Compound & Space group & System & Method & Remark & Result \\
\hline
the reaction Ti(N(CH3)2)3Cp(g) + 3 Al(CH3)3(g) → Al3Ti(s) + 3 CH3NCH2(g) + 7 C2H4(g) + 7/2 H2(g) & - & - & rev-vdW-DF2 & this method missed its lab check, putting depositions too far uphill & reaction energy (electronic) 8.80 eV; reaction free energy at 200 °C with each gas at 1 bar 2.26 eV; reaction free energy at 300 °C with each gas at 1 bar 1.08 eV; reaction free energy at 400 °C with each gas at 1 bar -0.08 eV \\
β-Si₃N₄ & - & Nᵢ center, total magnetic moment 1 μB for q = 0 and 0 μB for q = -1, metastable configuration at q = 0 & r²SCAN & this method missed its lab check & acceptor level (0/-) above Ev 1.20 eV; acceptor level (0/-) below Ec 3.79 eV \\
conversion of surface-bound RuCl₂(CO)₃ and BH₂ into surface-bound RuCl(CO)₃ and BH₂Cl on Ru(0001) & - & - & harmonic transition-state theory on r²SCAN+rVV10//rev-vdW-DF2 & the same calculation in rev-vdW-DF2 missed its lab check on barriers; only an estimate, as no saddle converged & log10 of the forward rate constant in site⁻¹ s⁻¹ at 200 °C and unit coverages 7.1; log10 of the forward rate constant in site⁻¹ s⁻¹ at 300 °C and unit coverages 8.0; log10 of the forward rate constant in site⁻¹ s⁻¹ at 400 °C and unit coverages 8.6; lg(k_rev/s⁻¹) at 300 °C, site-normalised, unit coverages 5.3 \\
amorphous phase of InGaZnO₄ (270 K/ps quench) & - & In atom (neighbours O at 2.01, 2.11, 2.15, 2.19 and 2.37 Å; nearest metal Ga at 3.00 Å; 2.38 Å from the defect) at an O vacancy (charge +2; the missing O was bonded to 1 In, 1 Ga and 2 Zn; nearest metals Ga at 2.2 Å, In at 2.4 Å, Zn at 2.7 Å, Zn at 2.9 Å and Ga at 3.3 Å) & r²SCAN ΔSCF & not checked against measurements; a learned potential made the glass; without the cell's charged background, about 0.2 eV higher per unit of positive charge & In 3d XPS binding energy shift vs. the mean over In atoms in the defect-free film 0.85 eV \\
V_OH defect (one H inside an O vacancy) in a-In-Ga-Zn-O with In:Ga:Zn = 10:1:1 & - & H attached to In (1.87 Å) and a second In (2.00 Å), 2.88 Å from the closest O, charge state q = +1 & r²SCAN & a learned potential made the glass; this method's wavenumbers just missed their lab check & frequency of the highest harmonic H mode 1395 1/cm; net atomic charge of H from Bader analysis -0.43 e \\
the 180° domain wall on (11-20) in wurtzite Al0.875B0.125N & - & the armchair inversion boundary, one random arrangement of 240 sites & r²SCAN+rVV10 & not checked against measurements & γDW 317 mJ/m²; mean DW migration barrier, planar wall, per step 274 mJ/m² \\
thermal ALD of IrAl on Al/Ir-terminated IrAl(110) from Ir(CH2CHCH2)(CO)3, then AlH3(N(CH3)3) & - & doses: 10 Pa for 2 s then 100 Pa for 10 s, with 5 s purges & a mean-field microkinetic model on RPBE//rev-vdW-DF2 (worse than guessing on published processes) & this model missed its lab check; growth from the precursor alone may be false; the model has no sink for the precursor's carbon, so any that stays limits growth; the cycles deposit an excess of the co-reactant's metal, off the film's composition, with solid C favoured; the amount may depend on the film's assumed reach; the co-reactant alone keeps depositing its own metal & net per-cycle Al growth at 400 °C 6.4e+06 atoms/nm²; net per-cycle Ir growth at 400 °C 6.3 atoms/nm² \\
HF-aided reaction of liquid water with SiH(SiH₃)₂-Br (a cluster model of silicon after a halogen etch) that breaks the Si-Br bond & - & with 3 extra explicit water molecules and 1 M etchant, via an associative route & ωB97M-V/SMD//B3LYP-D4 & this method missed its lab check; no saddle was found, so a constrained structure stands in for it & Eel(TS1, Si-O formation) − Eel(separated reactants) -22.1 kJ/mol \\
cubic Cu & Fm-3m & uniaxial strain ⊥ (110), zero transverse strain & RPBE & past the first instability in r2SCAN & true stress at 24% tensile strain 16.4 GPa; true stress at 24.8% tensile strain 16.5 GPa; true stress at 25.5% tensile strain 16.6 GPa; true stress at 26.2% tensile strain 16.7 GPa; true stress at 27% tensile strain 16.7 GPa; true stress at 27.8% tensile strain 16.8 GPa \\
atomic N adsorbed on Si-terminated C49-TiSi2(021) (axes a < c < b) & - & - & RPBE//rev-vdW-DF2 & the same calculation in rev-vdW-DF2 missed its lab check & ΔE_form (ref. NH₃(g) and H₂(g)) -0.05 eV \\
seventh intermediate in the aqueous cleavage of the Si-N bond of Si(NH2)2(OH)-N(SiH3)2 (a cluster model of silicon nitride) by water (helped by H3PO4) & - & 3 further explicit waters, etchant at 1 mol/L, associative path; at this point: adduct & ωB97M-V/SMD//B3LYP-D4 & - & Wiberg bond index of the Si–N bond to the leaving group 0.54; intrinsic atomic orbital (IAO) charge on the Si center 1.74 e; q_IAO(leaving N) -1.27 e \\
clean Si(111)-2x2, adatom model & - & reaction Ge2H6(g) → GeH3* + GeH3* (dissociative adsorption; GeH3 goes to the Si rest atom and GeH3 to the Si adatom) at an adatom and the nearest rest atom (bare Si and bare Si), slab model with a 1.54 nm² lateral cell & RPBE//r²SCAN+rVV10 & not checked against measurements & E_ads before reaction (negative = bound) 0.22 eV; reaction energy with the separated reactants as the zero of energy, to the product -1.48 eV \\
amorphous oxide with a metal composition of In:Ga:Zn = 3:1:1 & - & In atom (neighbours O at 2.06, 2.17, 2.20 and 2.44 Å; H at 1.75 Å; nearest metal Zn at 3.07 Å; 1.75 Å from the defect) at an O vacancy holding two H (charge 0; as two H on metals; the missing O was bonded to 1 In and 3 Zn; nearest metals Zn at 1.9 Å, Zn at 2.1 Å, In at 2.1 Å, Zn at 2.8 Å and Zn at 3.3 Å) & LAK ΔSCF on r²SCAN geometries & not checked against measurements; a learned potential made the glass & In 3d XPS binding energy shift vs. the mean over In atoms in the defect-free film 0.27 eV \\
the aqueous cleavage of the Si-Br bond of Si(SiH3)3-Br (a cluster model of silicon after a halogen's etch) by HF2⁻ & - & 3 further explicit waters, etchant at 1 mol/L, associative path & PBE0-D3(BJ)/SMD//B3LYP-D4 & this method missed its lab check; rough, as its top isn't a saddle & largest free energy barrier at 25 °C measured from the reactants or any preceding minimum 54.2 kJ/mol; decadic logarithm of the Eyring–Polanyi rate per bond in s⁻¹ at 25 °C with etchant at 1 mol dm⁻³ 3.3 \\
gas-phase reaction Ru(CO)4(py) → Ru(CO)4 + pyridine & - & py: pyridine & a collision-limit estimate on PBE0-D3(BJ) & not checked against measurements & log10 of an upper bound on the high-pressure rate constant in s⁻¹ at 200 °C 6.5; log10 of an upper bound on the high-pressure rate constant in s⁻¹ at 300 °C 8.6; log10 of an upper bound on the high-pressure rate constant in s⁻¹ at 400 °C 10.0 \\
short-circuited SrIrO₃/BaTiO₃/SrIrO₃ (001) capacitor with a tetragonal P4mm film and IrO₂-terminated electrodes & - & single-domain BaO-terminated slab, 17 cation layers thick, cubic perovskite SrIrO₃ constrained to the slab's in-plane lattice, abrupt contacts & r²SCAN+rVV10 & not checked against measurements; a band edge is near the Fermi level in r2SCAN+rVV10, so carriers may spill into the film & polarisation along the film normal at mid-thickness as a proportion of its bulk value 54 % \\